{"formula": "substitutional Pb solute at the (221)[1-10] Σ9 symmetric tilt grain boundary of fcc Cu", "case": "uniaxial tensile strain along the GB normal at 0 K with fixed transverse dimensions, one lead atom per 0.39 nm² of GB, bicrystal of 80 sites, 5.1 Å wide at its narrowest, 12 Å between GBs", "xc": "r2SCAN meta-GGA", "remark": "a rearranged structure's, as it gave way in part first, so it may depend much on the loading steps", "mean lateral stress (at the highest normal stress, tension positive) [GPa]": 9.3, "shear stress on the boundary plane (at the highest normal stress) [GPa]": 0.7}
{"formula": "amorphous mixed oxide of indium, gallium and zinc in the atomic proportions 3:1:2", "case": "O atom (bonded to 2 In and 2 Zn; 2.91 Å from the defect) at an O vacancy with one H 4.4 Å away (charge -1; as H on metal; the missing O was bonded to 3 In; the metals nearest to the vacant site are In at 1.5 Å, In at 2.2 Å, Ga at 2.5 Å, In at 2.7 Å and In at 3.5 Å)", "xc": "HSE06 on r2SCAN geometries", "remark": "such values missed their lab check; a learned potential made the glass; it may ionize in a larger cell; metals trap two of the electrons, and in HSE06 such forms are almost never as stable as charge +1; includes a lasting rearrangement of the glass", "quadrupole coupling C_Q of ¹⁷O [MHz]": -2.24}
{"formula": "otherwise clean germanium (001)-(2×1) surface", "case": "reaction GeH2* → GeH* + H* (decomposition of an adsorbed fragment; the group's H moves to a surface Ge atom that is bonded to its site) bridging neighbouring atoms of two dimers in one row (Ge and Ge), 2.56 nm² simulation cell", "xc": "r2SCAN+rVV10", "remark": "this method missed its lab check on barriers; other bonds change too; the surface rearranged as it relaxed", "activation barrier [eV]": 0.42, "reverse barrier [eV]": 0.89}
{"formula": "m-HfO2", "case": "Rh on the Hf site, charge -2, spin 1/2, about C1 symmetry, nucleus: O with 2 Hf at 1.98 Å and 1 Rh at 2.20 Å, 2.2 Å from the atom with the most spin", "xc": "HSE06 hybrid DFT", "isotropic ¹⁷O hyperfine coupling a [MHz]": -62.1, "axial ¹⁷O hyperfine coupling b (A∥ = a + 2b) [MHz]": -16.0, "quadrupole coupling eQVzz/h of ¹⁷O [MHz]": -1.27, "field-gradient asymmetry η": 0.73, "net spin on the atom (in its Voronoi cell) [electrons]": 0.095, "net s spin on the atom (in its PAW sphere) [electrons]": 0.007}
{"formula": "monoclinic Ga2O3", "case": "S on the O site, O site with 3 Ga ligands, mean bond length 1.91 Å, net spin moment 1 μB when the charge is +1 and 0 μB when it is 0", "xc": "HISS", "remark": "one charge is never the lowest (negative U); such barriers missed their lab check, and real ones can be far lower", "classical capture barrier from the configuration-coordinate curves (electron capture at charge +1) [eV]": 1.51, "Marcus capture barrier (electron capture at charge +1) [eV]": 1.62}
{"formula": "amorphous Ga-Zn-O with Ga:Zn = 5:1", "case": "O atom (bonded to 3 Ga; 3.99 Å from the defect) at an O vacancy (charge 0; the missing O was bonded to 3 Ga; nearest metals Ga at 1.3 Å, Ga at 1.4 Å, Ga at 3.0 Å, Ga at 3.2 Å and Ga at 3.5 Å)", "xc": "LAK on r2SCAN geometries", "remark": "such values missed their lab check; a learned potential made the glass; includes a lasting rearrangement of the glass", "quadrupole coupling C_Q of ¹⁷O [MHz]": 5.65}
{"formula": "silicon dangling bond back-bonded to three silicon atoms near the interface of SiO2 with Si(001) (model #3)", "case": "0.8 Å into the Si from interface 2, total charge 0, reaction: Si• + HCl → Si-Cl + H", "xc": "HSE06 + transition-state theory with a kT/h prefactor", "remark": "one path at one site in one model; the released atom ends up bonded, not free; may include a change elsewhere in the stack; not checked against measurements", "log10 of the zero-point-corrected reverse rate per second (at 125 °C)": -0.3, "log10 of the zero-point-corrected reverse rate per second (at 400 °C)": 5.3}
{"formula": "Al", "sg": "Fm-3m", "case": "random distribution of In on the Al sublattice, defect-to-lattice-site ratio 5.8:100", "xc": "r2SCAN on PBEsol geometries", "density of states at the Fermi level [states/(eV atom)]": 0.39}
{"formula": "association complex formed by TiH3F and BH3 in the gas phase before they exchange ligands to yield TiH4 and BH2F", "case": "singlet spin state", "xc": "ωB97X-D3(BJ)", "Ti-F distance (bond that the reaction breaks) [Å]": 1.75, "Ti-F Mayer bond order (bond that the reaction breaks)": 0.97, "B-H distance (bond that the reaction breaks) [Å]": 1.27, "B-H Mayer bond order (bond that the reaction breaks)": 0.68, "Ti-H distance (bond that the reaction forms) [Å]": 1.93, "Ti-H Mayer bond order (bond that the reaction forms)": 0.29}
{"formula": "RuSi", "sg": "Pm-3m", "case": "V on Si's site", "xc": "r2SCAN meta-GGA", "remark": "not checked against measurements; the lone guest isn't fully relaxed", "solution energy (against bulk V and bulk Si) [eV]": 0.28}
{"formula": "VSi2", "sg": "P6222", "case": "C hopping between interstitial positions, highest TS for 2D diffusion in the (001) plane, C coordination: 2 Si + 2 V", "xc": "r2SCAN meta-GGA", "Bader charge of C [e]": -2.04, "Bader volume of C [Å³]": 11.2}
{"formula": "tetragonal SrTiO3", "sg": "I4/mcm", "case": "Os on Ti's site, net spin 2 μB at charge +2 and 3 μB at charge +1", "xc": "HSE06 hybrid DFT", "remark": "depends on the cell's size; may include a distortion of the host itself", "mass-weighted displacement ΔQ between the charge states (+2/+1) [amu^½ Å]": 1.54, "largest displacement of an atom between the charge states (+2/+1) [Å]": 0.07}
{"formula": "CuAu-type InGaAs2", "case": "Ru on the Ga site, In and Ga in alternate (001) planes (the real alloy is mostly random), charge +1, atom: As with 1 Ru at 2.37 Å, 1 Ga at 2.53 Å and 2 In at 2.67 Å, 2.4 Å from the defect", "xc": "r2SCAN meta-GGA", "Bader charge of As (ground state) [e]": -0.49, "change in the Bader charge of As (from the perfect crystal) [e]": 0.20}
{"formula": "fluorinated wurtzite ZnO (10-10) surface with an F coverage of 11.9 nm⁻²", "case": "ligand transfer F* + BF2Cl → Cl* + BF3, which hands Cl to a top Zn atom (originally bonded to 4 F and 1 O), in-plane supercell area: 1.34 nm2", "xc": "r2SCAN+rVV10", "remark": "this method missed its lab check on barriers; no saddle was found; the barrier from the intact adsorbed state is unknown; the surface is metastable, as it has a lower form", "activation barrier (from the start of the path) [eV]": 0.00, "overall barrier (largest rise from any state to a later one, desorption included) [eV]": 0.99}
{"formula": "oxygen monovacancy in the near-interface region of nitrogen-incorporated SiO2 on the 4H-SiC polar faces", "case": "0.4 Å into the amorphous SiO2 from interface 1, the Si face, (0001), of 4H-SiC against nitrided SiO2, total charge 0, reaction: Si-Si + NH3 → Si-NH2 + H-Si", "xc": "HSE06 hybrid DFT", "remark": "one path at one site in one model; an end point may not be fully relaxed; may include a change elsewhere in the stack; not checked against measurements", "energy of the final state relative to the neutral site alone and NH3 in the gas [eV]": -0.37}
{"formula": "a-HfSiO4", "case": "reaction Hf-O + HBr → Hf-Br + H-O of one molecule with one Hf-O bond, at one 1.99 Å bond selected for a low transition-state energy, attacked Hf coordinated by 5 O, leaving O by 1 Si and 1 Hf, Hf–O–Si angle 109°", "xc": "PBE0-D3(BJ) on r2SCAN+rVV10 geometries", "remark": "the same calculation in r2SCAN+rVV10 missed its lab check on reaction energies; a learned potential made the glass; other bonds change too; the search is unsure in glasses with a metal; the attacked bond doesn't fully break", "reaction energy (from the free gas and the empty glass, negative if favourable) [eV]": -0.75}
{"formula": "beta-Si3N4", "sg": "P63/m", "case": "Ir on the Si site, net charge +1 e", "xc": "r2SCAN meta-GGA", "on-site force constant of Ir (softest direction) [eV/Å²]": 19.7, "on-site force constant of Ir (intermediate direction) [eV/Å²]": 38.3, "on-site force constant of Ir (stiffest direction) [eV/Å²]": 51.4}
{"formula": "α-cristobalite SiO2(101) with 4.9 single Si-OH groups per nm²", "case": "reaction O-Zr(NEtMe)3* + NH3 → O-Zr(NH2)(NEtMe)2* + HNEtMe (co-reactant's ligand exchange; following O-H* + Zr(NEtMe)4 → O-Zr(NEtMe)3* + HNEtMe; the grafted Zr is bonded to one O and one OH of the surface), 1.63 nm² simulation cell", "xc": "HSE06-D3(BJ)//r2SCAN+rVV10", "remark": "r2SCAN+rVV10 missed its lab check on barriers; a lower path may exist; the path ends above the lowest product, and the step's own rise may be far lower", "overall barrier (largest rise from any state to a later one, desorption included) [eV]": 1.21}
{"formula": "an N vacancy with added H near the interface of SiO2 on GaN(1-100)", "case": "0.5 Å into the GaN from interface 1", "xc": "HSE06 hybrid DFT", "remark": "one site in one model; the defect moves or rebonds away from this site; includes a wider rearrangement of the stack; its depth differs with its charge; not checked against measurements", "binding energy (positive if bound) relative to interstitial H 5.7 Å into the GaN (Fermi level at mid-gap of GaN) [eV]": 1.33}
{"formula": "GaSb (F-43m) with Se on 6.25% of the Sb sites (1.1×10²¹ cm⁻³)", "case": "periodic array of neutral dopants, at the undoped r2SCAN+rVV10 lattice, no spin-orbit coupling", "xc": "r2SCAN meta-GGA", "remark": "not checked against measurements; the mass is rough, as the band is strongly mixed", "band velocity relative to the undoped band's (corrected for the array's band folding, at the Fermi surface)": 0.93}
{"formula": "gaseous SiCl2(OtBu)", "case": "name: (tert-butoxo)dichlorosilicon", "xc": "binary-encounter-Bethe (BEB) theory on Hartree-Fock orbitals with an ωB97M-V threshold", "remark": "this method missed its lab check", "peak total electron-impact ionization cross section [Å²]": 20.0}
{"formula": "Zr(NEtMe)4 adsorbed on fluorinated bixbyite Y2O3(111), with 3.1 bridging F per nm²", "case": "coverage 0.52 per nm², intact", "xc": "r2SCAN+rVV10", "deformation energy of the surface [eV]": 0.59, "deformation energy of the adsorbate [eV]": 1.78, "interaction energy of the deformed adsorbate and surface [eV]": -4.80, "nonlocal dispersion term of the adsorption energy [eV]": -1.09}
{"formula": "AlN(0001) with a 3:4 ratio of adsorbed F to top-layer Al", "case": "surface Al atom (bonded to F and 2 N, and to F of the adsorbate; 1.8 Å below the adsorbate-free surface's top heavy atom) beside reacted CF2 (split into C (on Al and N) and 2 × F (on Al)), adsorbate coverage of 1.00 per nm²", "xc": "PBEsol ΔSCF on r2SCAN+rVV10 geometries", "remark": "its lab check passed, but had no case like this; the slab has an unscreened polarization field; the slab's own field lowers the top's lines by roughly 0.55 eV against the substrate's; its calibration, in a metal, may not carry over; other products may be lower", "core-level Al 2p3/2 binding energy (from the vacuum level of the adsorbate-free surface, calibrated to one measured line) [eV]": 80.59}
{"formula": "gaseous Mn(OH)(acac)⁺", "case": "quintet, cation of: (acetylacetonato)(hydroxo)manganese", "xc": "ωB97X-D3(BJ)", "shortest Mn-O distance (center to ligand) [Å]": 1.724, "longest Mn-O distance (center to ligand) [Å]": 1.832, "smallest O-Mn-O angle [degrees]": 95, "largest O-Mn-O angle [degrees]": 149}